Ca4Rh7Bi6 intermetallic (space group Im-3m, No. 229) | r²SCAN | average Bader charge of Ca 1.38 e | average Bader charge of Rh -0.68 e | average Bader charge of Bi -0.13 e
CuTi5S10 (copper titanium sulfide) (space group P-1, No. 2) | r²SCAN | partial DOS of Cu 3d states at E_F per eV and Cu atom 0.14 | partial DOS of Ti 3d states at E_F per eV and Ti atom 0.89 | partial DOS of S 3p states at E_F per eV and S atom 0.095